Task: estimate the r2SCAN+rVV10 result for the cubic SrF2(110)/monoclinic BaTi2O5(10-1) interface.
Answer: work of separation 1.11 J/m², shortest distance across 2.06 Å and interface dipole -1.56 eV

Task: estimate the r2SCAN with HSE06 band edges result for an Au3Nb electrode on SiO2 (remark: a learned potential made the glass; doubtful).
Answer: hole barrier 4.75 eV

Task: estimate the r2SCAN+rVV10 result for the cubic RuAl(111)/rhombohedral YOF(0001) interface.
Answer: shortest distance across 2.49 Å and interface dipole 0.696 eV

Q: What does r2SCAN+rVV10 with HSE06 band edges give for I-42d ZnSnSb2(101) on P63/mmc MoTe2(0001)?
A: The valence offset (film less substrate) is 0.948 eV and the conduction offset (film less substrate) is 0.102 eV.

Q: What does r2SCAN give for a film of Na on InAlAs2(110)?
A: The interface energy is -0.753 J/m².

Task: estimate the r2SCAN+rVV10 result for I4/mmm Ba2ZnN2(101) on P21/c CaTiSiO5(100).
Answer: work of separation 0.615 J/m², shortest distance across 2.35 Å and interface dipole -2.33 eV

Q: What does r2SCAN give for LiNi4Zn8 (I4/mmm)?
A: The density is 7.28 g/cm³, the energy above competing phases is 1 meV/atom, the cohesive energy is 2.68 eV/atom and the states at Fermi level is 0.38 per eV per atom.

Q: What does HSE06 with spin–orbit coupling give for InP/In0.5Al0.5As0.625P0.375, coherently strained to (001)-oriented InP?
A: The electron barrier from the first layer into the second is 0.380 eV, the hole barrier from the first layer into the second is -0.0862 eV, the calculated first layer's gap is 1.38 eV and the calculated second layer's gap is 1.68 eV.

Task: estimate the r2SCAN with HSE06 band edges result for a Be3Nb electrode on ZrO2 (remark: a learned potential made the glass; doubtful).
Answer: hole barrier 4.06 eV

Q: What does r2SCAN+rVV10 with HSE06 band edges give for CdI2 on SnS2?
A: The electron barrier from the lower sheet into the upper is 1.37 eV.

Task: estimate the a dielectric-dependent hybrid with spin–orbit coupling result for β-Al1.25Ga0.75O3/β-Ga2O3, coherently strained to (010)-oriented β-Al1.25Ga0.75O3 (remark: this method failed a lab check: barrier for holes).
Answer: hole barrier from the first layer into the second -0.0649 eV

Q: What does r2SCAN+rVV10 with HSE06 band edges give for P-4m2 HgCdTe2(001) [zincblende (100)] on Immm Na2PtO2(010)?
A: The valence offset (film less substrate) is -0.0541 eV and the conduction offset (film less substrate) is -2.81 eV.

Task: estimate the r2SCAN+rVV10 result for the orthorhombic LaGaO3(110)/hexagonal BeO(0001)B interface, lattice match 2.
Answer: work of separation 1.98 J/m², shortest distance across 1.58 Å and interface dipole -1.95 eV

Q: What does r2SCAN give for a Pb3Ta electrode on Al2O3 (remark: a learned potential made the glass; this method failed a lab check: effective work function on HfO₂)?
A: The effective work function is 4.19 eV.

Q: What does r2SCAN+rVV10 give for Fm-3m Li2Se(110) on F-43m LiAlGe(110), fit 2?
A: The work of separation is 0.456 J/m², the shortest distance across is 2.55 Å and the interface dipole is -0.790 eV.

Task: estimate the r2SCAN result for Ca3Lu4O9 (R32).
Answer: strain at the best match to Si(111) that keeps its symmetry 16.8 %, smallest cell that fits Si(111) within 2% 116 Å², strain at the best simple match to Si(111) that keeps its symmetry 16.8 % and strain at the best simple match to Si(111) 16.8 %

Task: estimate the r2SCAN+rVV10 result for the hexagonal Nb5N6(0001)/tetragonal WSi2(110) interface.
Answer: work of separation 2.42 J/m², shortest distance across 2.76 Å and contact potential -0.820 eV

Task: estimate the HSE06 with r2SCAN's spin-orbit shift result for a vertical SbI3/HfSSe heterostructure of monolayers.
Answer: calculated lower sheet's gap 1.41 eV and calculated upper sheet's gap 2.42 eV

Q: What does r2SCAN+rVV10 with HSE06 band edges give for cubic Rb2S(111) on InSe(0001) (P6_3/mmc)?
A: The valence offset (film less substrate) is 1.10 eV and the conduction offset (film less substrate) is 2.93 eV.

Task: estimate the r2SCAN+rVV10 result for the trigonal Ge2Sb2Te5(0001)/cubic Si(100) interface, lattice match 4.
Answer: work of separation 0.929 J/m², shortest distance across 2.50 Å and interface dipole 0.231 eV

Task: estimate the r2SCAN+rVV10 with HSE06 band edges result for the hexagonal Cr2AlC(10-10)/rhombohedral BaTiO3(11-20) interface (remark: this method failed a lab check: a barrier's change between two metals on one substrate).
Answer: electron barrier 0.225 eV and hole barrier 3.44 eV

Task: estimate the r2SCAN+rVV10 result for the cubic RuSi(100)/orthorhombic ScAlN2(010) [wurtzite (10-10)] interface, lattice match 3.
Answer: work of separation 2.18 J/m², shortest distance across 1.85 Å and interface dipole 2.28 eV

Task: estimate the r2SCAN+rVV10 result for the rhombohedral NiS(02-21)/cubic LaSn3(110) interface.
Answer: work of separation 1.76 J/m², shortest distance across 2.57 Å and contact potential 2.06 eV

Q: What does r2SCAN give for Cr2Mn3Ga (P4/mmm)?
A: The density is 6.52 g/cm³, the energy above competing phases is 57 meV/atom, the cohesive energy is 3.31 eV/atom and the states at Fermi level is 0.63 per eV per atom.